Calculated properties

HfO2 in P42/nmc, La on Hf's site / DFT (r2SCAN) (remark: this charge state isn't settled) / m<sub>loc</sub>(La), q = -2, PAW-sphere projection: 0.06 Bohr magnetons